Computed values

hydroxylated monoclinic ZrO2(-111), with 4.5 bridging OH per nm², HfCl4 adsorbed on a full inhibitor layer of butanal (bound by butanal + H* → C4H9O*; 3.0 per nm²), less one molecule per cell,, 1.33 nm² cell, gas at 10 Pa by transition-state theory on ωB97M-V//r²SCAN+rVV10 (remark: not checked against measurements; with estimated vibrations) -> log10(equilibrium coverage) of the molecularly adsorbed species at 250 °C, as a fraction of sites and with reactions neglected 0.0
bare tungsten(110), (cyclopentadienyl)tris(dimethylamido)zirconium adsorbed on a full inhibitor layer of aniline (bound by aniline → C6H6N* + ½ H2; 2.0 per nm²), surface cell area 1.48 nm², p = 10 Pa by transition-state theory on optB88-vdW//r²SCAN+rVV10 (remark: not checked against measurements; its electronic state is in doubt; with estimated vibrations) -> log10(equilibrium coverage) of the molecularly adsorbed species at 250 °C, as a fraction of sites and with reactions neglected -4.1
amorphous TiO2 film surface with an areal OH density of 4.1/nm², bis(ethylcyclopentadienyl)ruthenium adsorbed on a full inhibitor layer of 3-hexyne (bound by hexyne + H* → C6H11*; 2.7 per nm²), less one molecule per cell,, surface cell area 1.46 nm², p = 10 Pa by transition-state theory on rev-vdW-DF2//r²SCAN+rVV10 (remark: not checked against measurements; one patch of a glass that a learned potential made; with estimated vibrations) -> log10(equilibrium coverage) of the molecularly adsorbed species at 250 °C, as a fraction of sites and with reactions neglected -6.0
amorphous SiO2 film surface with an areal OH density of 4.1/nm², tetrakis(dimethylamido)hafnium adsorbed on a full inhibitor layer of HCOOH (bound by HCOOH + OH* → CHO2* + H2O; 4.1 per nm²), surface cell area 1.45 nm², p = 10 Pa by transition-state theory on optB88-vdW//r²SCAN+rVV10 (remark: not checked against measurements; one patch of a glass that a learned potential made; the slab has a lower form; with estimated vibrations) -> log10(equilibrium coverage) of the molecularly adsorbed species at 250 °C, as a fraction of sites and with reactions neglected -9.0
clean TiN (100) facet, dicarbonyl(methylcyclopentadienyl)(nitrosyl)molybdenum adsorbed on a full inhibitor layer of bis(dimethylamino)dimethylsilane (bound by SiMe2(NMe2)2 → SiC4H12N* + C2H6N*; 1.1 per nm²), surface cell area 1.78 nm², p = 10 Pa by transition-state theory on r²SCAN+rVV10 (remark: not checked against measurements; it binds more strongly between the inhibitors; with estimated vibrations) -> log10(equilibrium coverage) of the molecularly adsorbed species at 250 °C, as a fraction of sites and with reactions neglected -2.0
bare molybdenum(110), MoOCl4 adsorbed on a full inhibitor layer of (dimethylamino)trimethylsilane (bound by SiMe3(NMe2) → SiC5H14N* + ½ H2; 2.0 per nm²), surface cell area 1.54 nm², p = 10 Pa by transition-state theory on optB88-vdW//r²SCAN+rVV10 (remark: not checked against measurements; the inhibitors move aside, over an unknown barrier; with estimated vibrations) -> log10(equilibrium coverage) of the molecularly adsorbed species at 400 °C, as a fraction of sites and with reactions neglected 0.0
amorphous Si3N4 with 4.3 NH2 and 4.3 NH per nm², (cyclopentadienyl)tris(dimethylamido)hafnium adsorbed on a full inhibitor layer of pivalic acid (bound by tBuCOOH + NH2* → C5H9O2* + NH3; 3.4 per nm²), 1.16 nm² cell, gas at 10 Pa by transition-state theory on rev-vdW-DF2//r²SCAN+rVV10 (remark: not checked against measurements; one patch of a glass that a learned potential made; the slab has a lower form; with estimated vibrations) -> log10(equilibrium coverage) of the molecularly adsorbed species at 250 °C, as a fraction of sites and with reactions neglected -9.7
amorphous Al2O3 film surface with an areal OH density of 7.2/nm², Hf(NO3)4 adsorbed, surface cell area 1.11 nm², p = 10 Pa by transition-state theory on r²SCAN+rVV10 (remark: not checked against measurements; includes a surface proton's move; one patch of a glass that a learned potential made; the slab has a lower form) -> log10(equilibrium coverage) of the molecularly adsorbed species at 250 °C, as a fraction of sites and with reactions neglected 0.0